According to RPBE, a supported Ag_5 cluster on bare WC(0001), W-terminated (lowest-energy isomer identified, without surface reaction) (remark: the same calculation in r2SCAN+rVV10 missed its lab check; a larger cell may hold a lower, longer shape) has a dissociation energy for loss of one atom as an isolated adatom of 0.04 eV.

At the r2SCAN+rVV10 level, a 4-atom Pt cluster on Si(111), with one CH3 on each top Si atom (lowest form found, unreacted with the surface) (remark: this method missed its lab check; may include a change of the surface itself; includes a reaction with the surface; rests on an intact structure that is metastable against reacting with the surface) shows a dissociation energy for loss of one atom as an isolated adatom of -1.02 eV.

According to r2SCAN+rVV10, 5-atom tantalum cluster on the (111) surface of iridium (lowest-energy isomer identified, without surface reaction) (remark: this method missed its lab check; rests on an intact structure that is metastable against reacting with the surface) has a dissociation energy for loss of one atom as an isolated adatom of -0.12 eV.

At the r2SCAN+rVV10 level, a 4-atom Ni cluster on α-cristobalite SiO2(101) with 4.9 F per nm² (lowest form found, unreacted with the surface) (remark: this method missed its lab check; an atom lies within the surface; includes the cost of raising sunken adatoms to the surface; rests on an intact structure that is metastable against reacting with the surface) shows a dissociation energy for loss of one atom as an isolated adatom of 2.18 eV.

According to DFT (PBEsol), 5-atom molybdenum cluster on the (0001) surface of titanium (lowest-energy isomer identified, without surface reaction) (remark: the same calculation in r2SCAN+rVV10 missed its lab check; includes a change of the slab's own moment; rests on an intact structure that is metastable against reacting with the surface; the program warned about an electronic state; the slab's magnetism may be an artefact) has a dissociation energy for loss of one atom as an isolated adatom of 0.77 eV.

At the rev-vdW-DF2 level, a 3-atom Cu cluster on hydroxylated α-Al2O3(0001), with 15.3 bridging OH per nm² (lowest form found, unreacted with the surface) (remark: the same calculation in r2SCAN+rVV10 missed its lab check; may include a change of the surface itself) shows a dissociation energy for loss of one atom as an isolated adatom of 0.90 eV.

According to rev-vdW-DF2, Rh_6 supported on β-Si<sub>3</sub>N<sub>4</sub> (10-10) with 4.5 NH<sub>2</sub> per nm² and 4.5 NH per nm² (lowest-energy isomer identified, without surface reaction) (remark: the same calculation in r2SCAN+rVV10 missed its lab check; an atom lies within the surface; may include a change of the surface itself) has a dissociation energy for loss of one atom as an isolated adatom of 2.31 eV.

At the r2SCAN+rVV10 level, a supported Ag_5 cluster on bare TiN(111), Ti-terminated (lowest-energy isomer identified, without surface reaction) (remark: this method missed its lab check; a larger cell may hold a lower, longer shape; the program warned about an electronic state; the slab's magnetism may be an artefact) shows a dissociation energy for loss of one atom as an isolated adatom of 0.27 eV.

At the r2SCAN+rVV10 level, a 5-atom Al cluster on Ru(0001) (lowest form found, unreacted with the surface) (remark: this method missed its lab check; a larger cell may hold a lower, longer shape; the program warned about an electronic state) shows a dissociation energy for loss of one atom as an isolated adatom of 0.38 eV.

At the DFT (PBEsol) level, a 4-atom Sn cluster on bare θ-TaN(0001), ending in Ta (lowest form found, unreacted with the surface) (remark: the same calculation in r2SCAN+rVV10 missed its lab check; a larger cell may hold a lower, longer shape; the program warned about an electronic state) shows a dissociation energy for loss of one atom as an isolated adatom of 0.16 eV and a cluster binding energy per atom with respect to atoms in vacuum (> 0 if bound) of 5.00 eV.

According to r2SCAN+rVV10, an adsorbed silver cluster of 6 atoms on single-layer MoS<sub>2</sub> (lowest-energy isomer identified, without surface reaction) (remark: this method missed its lab check; the program warned about an electronic state) has a dissociation energy for loss of one atom as an isolated adatom of 1.95 eV.

According to DFT (PBEsol), an adsorbed rhodium cluster of 3 atoms on single-layer MoTe<sub>2</sub> (lowest-energy isomer identified, without surface reaction) (remark: the same calculation in r2SCAN+rVV10 missed its lab check; an atom lies within the surface; rests on an intact structure that is metastable against reacting with the surface) has a dissociation energy for loss of one atom as an isolated adatom of -0.30 eV.

At the DFT (PBEsol) level, 4-atom tungsten cluster on the (111) surface of silver (lowest-energy isomer identified, without surface reaction) (remark: the same calculation in r2SCAN+rVV10 missed its lab check; rests on an intact structure that is metastable against reacting with the surface) shows a dissociation energy for loss of one atom as an isolated adatom of 3.88 eV.

At the DFT (PBEsol) level, a 6-atom Al cluster on 4H-SiC(0001), with one H on each top Si atom (lowest form found, unreacted with the surface) (remark: the same calculation in r2SCAN+rVV10 missed its lab check; a larger cell may hold a lower, longer shape; rests on an intact structure that is metastable against reacting with the surface) shows a dissociation energy for loss of one atom as an isolated adatom of 2.98 eV.

At the DFT (PBEsol) level, a 6-atom Co cluster on bare β-Mo<sub>2</sub>N(001) (lowest-energy isomer identified, without surface reaction) (remark: the same calculation in r2SCAN+rVV10 missed its lab check; rests on an intact structure that is metastable against reacting with the surface; the flat form isn't level) shows a dissociation energy for loss of one atom as an isolated adatom of 0.48 eV, a reaction energy for dissociation into adsorbed fragments of 4 and 2 atoms of 0.40 eV and a reaction energy for dissociation into adsorbed fragments of 3 and 3 atoms of 0.18 eV.

According to DFT (PBEsol), Ir_6 cluster on the clean TiC(100) surface (lowest-energy isomer identified, without surface reaction) (remark: the same calculation in r2SCAN+rVV10 missed its lab check; a larger cell may hold a lower, longer shape; rests on an intact structure that is metastable against reacting with the surface) has a dissociation energy for loss of one atom as an isolated adatom of 2.19 eV.